Computed values

Task: estimate the DFT-HSE06 result for SrCaO2 (space group R-3m).
Answer: calculated min. direct gap 5.18 eV

Task: estimate the r2SCAN+U result for Ba2MnInO5 (space group Ima2).
Answer: crystallographic density Dx 6.25 g cm⁻³

Task: estimate the r2SCAN+rVV10 result for K3Nb3V2O14 (space group P-3m1).
Answer: mean atomic volume 14.8 A^3/atom

Q: What does DFT-PBE give for AlB2-type chromium diboride?
A: The heat of formation is -0.35 eV per atom.
Experimentally, CrB2 (P6/mmm) has a formation enthalpy of -31 kcal/mol, or -0.448 eV/atom (C32, hexagonal).

Q: What does DFT-r2SCAN give for SOCl2·H2O (space group P21)?
A: The crystallographic density Dx is 1.80 g cm⁻³, the energy relative to the most stable decomposition products is 47 meV atom⁻¹ and the atomization energy per atom is 3.08 eV per atom.

Q: What does DFT-r2SCAN give for barium tellurite (space group R3m)?
A: The heat of formation is -2.01 eV per atom.

Task: estimate the DFT-r2SCAN result for CoFe5O8 (space group R-3m).
Answer: crystallographic density Dx 5.35 g cm⁻³, energy relative to the most stable decomposition products -5 meV atom⁻¹, atomization energy per atom 5.23 eV per atom and density of states at the Fermi level 0.31 per eV per atom

Q: What does DFT-r2SCAN give for Li4Rh2ZnPb (space group I-42d)?
A: The net magnetization is 0.00 Bohr magnetons per atom.

Q: What does r2SCAN+U give for CsFeMo2O8 (space group P-3)?
A: The net magnetization is 0.00 Bohr magnetons per atom.

Task: estimate the DFT-HSE06 result for KCaAs (space group F-43m).
Answer: calculated E_gap 2.78 eV

Task: estimate the r2SCAN+U+rVV10 result for Ba2Mn2O5 (space group Pbam).
Answer: mean atomic volume 13.9 A^3/atom

Q: What does DFT-r2SCAN give for Al2V3Mo7O18 (space group P1) (remark: the magnetic order is undecided)?
A: The site magnetic moment (max.) is 1.57 μ_B, the spontaneous magnetization is 0.19 T and the absolute value of the spin polarization at EF is 99 %.